Computed values

Crystal	Case	Method	Remark	Reaction energy (negative = exothermic) [eV]
•C≡Si_3 centre near the polar-face 4H-SiC/SiO2 interface	0.8 Å into the 4H-SiC from interface 2, the C face, (000-1), of 4H-SiC against SiO2, total charge 0, reaction: C-H + H2O → C-OH + H2	r2SCAN+rVV10	one path at one site in one model; not checked against measurements	2.28
Si•(O₂Si) dangling bond near the Si(110)/SiO2 boundary	1.4 Å into the amorphous SiO2 from interface 1, total charge 0, reaction: among the atoms of Si• + H2S, a step that breaks S-H and forms Si-H	LC-ωPBE	one path at one site in one model; the reactants have a lower arrangement; the products have a lower arrangement; not checked against measurements	-0.25
regular Si-Ge bond near the interface of SiO2 on Ge(001)	0.2 Å into the amorphous SiO2 from interface 2, total charge +1, reaction: Si-H-Ge → Si-Ge + H on a nearby anion	hybrid DFT (HSE06)	one path at one site in one model; an end point may not be fully relaxed; the path dips below its end; the products have a lower arrangement; not checked against measurements	0.33